With r2SCAN, we obtain for CaNi2GaSi (I4mm) a ρ0λ along c of 14.09 10⁻¹⁶ Ω m².